[r2SCAN] GdCuO3 (space group R-3c, No. 167): magnitude of the Cu quadrupole coupling constant = 1.64 MHz, highest nuclear quadrupole resonance frequency of copper = 0.820 MHz, V_zz at the O nucleus = 11.0 ×10²¹ V/m², asymmetry parameter of the electric field gradient at O = 0.07, magnitude of the O quadrupole coupling constant = 6.83 MHz, highest nuclear quadrupole resonance frequency of oxygen = 2.05 MHz
[r2SCAN] BaPd4Pt (space group Cmmm): ratio of absorption cross-section to particle volume for a small sphere suspended in water at wavelengths of 400 to 700 nm = 17 μm²/μm³, ratio of absorption cross-section to particle volume for a small sphere suspended in water at wavelengths of 700 to 1350 nm = 5.0 μm²/μm³
[r2SCAN] LaPd3Si2 (space group C2/m, No. 12): resistivity × MFP, worst axis = 30.5 ×10⁻¹⁶ Ω m²
[r2SCAN] AgNb3O8 (space group Ibam, No. 72): elastic stiffness C44 = 13.7 GPa, elastic stiffness C55 = 55.2 GPa, elastic stiffness C66 = 127 GPa
[r2SCAN] Y2RhPtIn4 (space group Amm2): imaginary part of the interband dielectric function at 3 eV = 14, imaginary part of the interband dielectric function at 5 eV = 7.8
[r2SCAN] V4Mn5Al (space group P4/mmm, No. 123): density of states at the Fermi energy = 0.49 per eV per atom
[r2SCAN] Ti4CrIr3 (space group P4/mmm, No. 123): 3d orbital population per Ti atom (occupied states) = 2.8, occupied Ti 3d band centre relative to E_F = -2.80 eV, 3d orbital population per Cr atom (occupied states) = 5.3, occupied Cr 3d band centre relative to E_F = -1.49 eV, 5d orbital population per Ir atom (occupied states) = 8.0, occupied Ir 5d band centre relative to E_F = -4.04 eV
[r2SCAN] Ti2PdZn2 (space group Cmmm, No. 65): elastic stiffness C44 = 10.1 GPa, elastic stiffness C55 = 72.9 GPa, elastic stiffness C66 = 82.3 GPa
[r2SCAN] Zr2AuGa3 (space group Cm, No. 8): ratio of absorption cross-section to particle volume for a small sphere suspended in water at wavelengths of 400 to 700 nm = 12 μm²/μm³, ratio of absorption cross-section to particle volume for a small sphere suspended in water at wavelengths of 700 to 1350 nm = 5.2 μm²/μm³
[r2SCAN+U] Mn3WO6 (space group R-3): V_zz at the Mn nucleus = 3.22 ×10²¹ V/m², asymmetry parameter of the electric field gradient at Mn = 0.87, magnitude of the Mn quadrupole coupling constant = 25.7 MHz, highest nuclear quadrupole resonance frequency of manganese = 6.94 MHz
[r2SCAN+U] BaSrCu3CmO7 (space group Pmm2): plasma frequency = 1.84 eV, v_F,rms = 2.92 ×10⁵ m/s, ρλ = 50.8 ×10⁻¹⁶ Ω m², smallest principal plasma frequency = 0.23 eV, maximum Drude plasma frequency = 3.04 eV, resistivity × MFP along the best axis = 21.1 ×10⁻¹⁶ Ω m²
[r2SCAN] Ac2WN4 (space group C2/m): 2p orbital population per N atom (occupied states) = 3.9, normalized first moment of the occupied N 2p projected density of states about the VBM = -2.03 eV